Relaxed structures from a DFT study of the reaction Si2H6* → SiH3SiH2* + H* on Si-terminated IrSi(011) (axes b < a < c) precovered with 8.9 Cl per nm²

They can include metastable forms and reference structures, such as a clean host or a free molecule. Learned potentials proposed many of the starting structures, and made any amorphous part.

A slab (Cl14Ir48Si48), relaxed in rev-vdW-DF2 with the first 48 atoms held:
110
Lattice="13.176 0 0 -5.5698 11.9409 0 0 0 25" pbc="T T F"
Si 6.923 2.416 6
Si -0.296 2.818 6
Si 2.237 5.401 6
Si 8.194 5.803 6
Si -2.449 8.386 6
Si 3.507 8.788 6
Si 6.04 11.371 6
Si -1.179 11.774 6
Ir 0.398 0.6 6.788
Ir 4.62 2.107 6.788
Ir 8.888 3.585 6.788
Ir -0.066 5.092 6.788
Ir 4.201 6.571 6.788
Ir 8.423 8.078 6.788
Ir -0.485 9.556 6.788
Ir 3.737 11.063 6.788
Ir 6.696 0.194 7.05
Ir 10.963 1.672 7.05
Ir 2.009 3.179 7.05
Ir 6.277 4.657 7.05
Ir -2.677 6.164 7.05
Ir 1.59 7.643 7.05
Ir 5.812 9.15 7.05
Ir -3.096 10.628 7.05
Si 2.703 0.961 7.837
Si 8.66 1.364 7.837
Si 11.193 3.947 7.837
Si 3.973 4.349 7.837
Si 6.506 6.932 7.837
Si -0.713 7.334 7.837
Si 1.82 9.917 7.837
Si 7.777 10.319 7.837
Si 12.434 0.724 8.916
Si 5.215 1.126 8.916
Si 7.747 3.709 8.916
Si 0.528 4.111 8.916
Si 3.061 6.694 8.916
Si 9.018 7.096 8.916
Si -1.625 9.68 8.916
Si 4.331 10.082 8.916
Ir 10.131 0.415 9.704
Ir 1.222 1.894 9.704
Ir 5.444 3.401 9.704
Ir 9.712 4.879 9.704
Ir 0.758 6.386 9.704
Ir 5.025 7.864 9.704
Ir -3.929 9.371 9.704
Ir 0.339 10.849 9.704
Ir -1.849 7.484 9.892
Ir 2.42 8.959 9.944
Ir 6.645 10.479 9.898
Ir 3.31 0.006 9.971
Ir 7.54 1.531 10.015
Ir -1.362 2.982 9.972
Ir 2.85 4.511 10.003
Ir 7.121 5.966 9.955
Si -1.191 5.279 10.736
Si 4.853 5.659 10.741
Si 7.284 8.277 10.73
Si 3.496 2.292 10.78
Si 9.55 2.663 10.768
Si 0.117 8.631 10.753
Si 2.614 11.248 10.76
Si -4.558 11.604 10.78
Si 0.134 2.079 11.836
Si 6.061 2.516 11.841
Si 1.356 5.474 11.831
Si -0.745 11.062 11.826
Si 8.62 5.095 11.869
Si 3.943 8.106 11.858
Si -3.299 8.464 11.864
Si 5.209 11.483 11.874
Ir -2.566 6.252 12.489
Ir 1.637 7.769 12.521
Ir 5.931 9.264 12.523
Ir 6.754 0.297 12.631
Ir 11.023 1.82 12.636
Ir 2.055 3.265 12.622
Ir 6.311 4.806 12.595
Ir -3.03 10.742 12.585
Ir 3.649 5.817 12.746
Ir 7.964 7.317 12.725
Ir 4.153 1.388 12.846
Ir 8.354 2.833 12.783
Ir -0.537 4.372 12.836
Ir -0.969 8.827 12.837
Ir 3.29 10.322 12.758
Ir 7.529 11.805 12.864
Si 10.343 4.059 13.645
Si 5.664 7.033 13.582
Si 1.046 9.911 13.637
Si 9.002 0.629 13.671
Si 1.923 0.949 13.708
Si 4.283 3.671 13.68
Si -0.497 6.636 13.713
Si 8.06 9.557 13.672
Cl 2.433 6.78 14.648
Cl 5.538 0.647 14.738
Cl 11.862 0.845 14.75
Cl 0.807 3.618 14.724
Cl 7.17 3.858 14.698
Cl -2.215 9.774 14.715
Cl 5.624 7.084 15.643
Cl 8.878 0.658 15.737
Cl 4.161 3.734 15.744
Cl 10.281 4.131 15.707
Cl 7.971 9.544 15.737
Cl 1.252 9.778 15.691
Cl 2.014 0.841 15.773
Cl -0.575 6.687 15.775
